Simulation summary

InAl3P4 (P-43m); r2SCANh; cell volume per atom: 21.6 Å3/atom
Pd2SnSb (P-6m2); r2SCAN; ΔH_f: -0.47 eV atom⁻¹